Computed values

formula	space group	system	theory	remark	result
FeIr3	No. 221	-	r²SCAN	-	Fe–Ir nearest-neighbor distance 2.69 Å
CaSc2HfS6	R3	-	r²SCAN	-	longitudinal piezoelectric e constant maximised over direction 0.26 C/m2; maximum longitudinal piezoelectric strain coefficient 3.6 pC/N; largest piezoelectric shear constant d 6.7 pC/N; absolute value of the hydrostatic piezoelectric charge coefficient 0.2 pC/N; longitudinal g_max 21.1 mV m/N; (k_t²)_max 0.3 %
TaRhGe	F-43m	-	r²SCAN	-	max. thickness-shear k² 0.0 %; maximum effective transverse piezoelectric coefficient e31,f 0.03 C/m2; largest energy harvesting figure of merit e31,f²/ε 0 GPa
ZnMnScS4	No. 74	calculated at 600 K	r²SCAN	-	Λ_median of heat-carrying phonons 25 nm; median phonon group velocity (heat-carrying modes) 3.1 km/s; median heat-carrier lifetime 9.0 ps
zincblende indium monoantimonide	No. 216	hole transport	r2SCAN + spin-orbit coupling	The undoped crystal's own electrons and holes change the coefficient by 10 μV/K or more up to 10¹⁹ per cm³ at 300 K, up to 10¹⁹ at 600 K and up to 10¹⁹ at 900 K, and the second set's often at heavier doping and lower temperature too. Those values, of which some even have their sign reversed, hang on the gap, and on giving electrons and holes the same relaxation time. r2SCAN can close a real gap. HSE06 gives these bands a gap of 0.12 eV	thermopower at 600 K for a doping level of 1e+18 cm⁻³ -37 μV/K; thermopower at 600 K for a doping level of 1e+19 cm⁻³ 164 μV/K; thermopower at 600 K for a doping level of 1e+20 cm⁻³ 133 μV/K
Mg2ZnSe2S	No. 36	-	r²SCAN	-	stiffness coefficient c11 89.1 GPa; stiffness coefficient c12 47.5 GPa; stiffness coefficient c13 39.5 GPa; stiffness coefficient c22 87.2 GPa; stiffness coefficient c23 38.9 GPa; stiffness coefficient c33 91.4 GPa
Ba2CaIn2P4	No. 12	-	r2SCAN+rVV10	-	E_above_hull 12 meV/atom; atomization energy per atom 3.92 eV per atom; volumetric mass density 4.60 g cm⁻³
Ti3GeO8	No. 21	hole transport	HSE06 + spin-orbit coupling	-	thermopower at 600 K for a doping level of 1e+18 cm⁻³ 815 μV/K; thermopower at 600 K for a doping level of 1e+19 cm⁻³ 616 μV/K; thermopower at 600 K for a doping level of 1e+20 cm⁻³ 419 μV/K; thermopower at 600 K for a doping level of 1e+21 cm⁻³ 230 μV/K
M-type LuTaO4	C2/c	electrons	HSE06 + spin-orbit coupling	-	thermopower at 600 K for a doping level of 1e+18 cm⁻³ -736 μV/K; thermopower at 600 K for a doping level of 1e+19 cm⁻³ -538 μV/K; thermopower at 600 K for a doping level of 1e+20 cm⁻³ -341 μV/K; thermopower at 600 K for a doping level of 1e+21 cm⁻³ -157 μV/K
Ba2PN3	No. 2	-	r²SCAN	-	rms vibrational amplitude of N in the a direction at 298 K 0.114 Å; root-mean-square displacement of nitrogen atoms along b at 298 K 0.109 Å; rms thermal displacement of N atoms parallel to c at 298 K 0.091 Å
caesium diuranate	No. 12	calculated at 300 K	r²SCAN	-	50% quantile of the κL-weighted phonon frequency distribution 89 cm^-1; 90% quantile of the κL-weighted phonon frequency distribution 530 cm^-1
CaLa4Cu6S10	No. 2	n-type conduction	r2SCAN + spin-orbit coupling	-	thermopower at 600 K for a doping level of 1e+18 cm⁻³ -722 μV/K; thermopower at 600 K for a doping level of 1e+19 cm⁻³ -524 μV/K; thermopower at 600 K for a doping level of 1e+20 cm⁻³ -328 μV/K; thermopower at 600 K for a doping level of 1e+21 cm⁻³ -144 μV/K
LaMnOSe2	No. 12	-	r²SCAN	-	vibrational Helmholtz free energy at 50 K 33 meV/atom; vibrational Helmholtz free energy at 100 K 29 meV/atom; vibrational Helmholtz free energy at 200 K 10 meV/atom; vibrational Helmholtz free energy at 298 K -19 meV/atom; vibrational Helmholtz free energy at 600 K -152 meV/atom; vibrational Helmholtz free energy at 1000 K -387 meV/atom
Ca2Sn3O8	C2/m	at 300 K	r²SCAN	-	κL along a 8.2 W/(m K); κph ∥ b 11 W/(m K); c-axis phonon thermal conductivity kph 13 W/(m K)
SrLaCoO4	No. 63	calculated at 300 K	r2SCAN+U	-	phonon thermal conductivity 4.4 W/(m K); lattice thermal conductivity κl in the absence of isotopic disorder 4.4 W/(m K); κ_lat (grain size 100 nm) 3.3 W/(m K); lattice heat diffusivity 1.6 mm²/s; CV 2.67 MJ/(m³ K); heat-capacity-weighted anharmonic linewidth-to-frequency ratio in percent 3.5
IrAl3	P63/mmc	at 300 K	r²SCAN	-	50% quantile of the κL-weighted phonon frequency distribution 80 cm^-1; 90% quantile of the κL-weighted phonon frequency distribution 174 cm^-1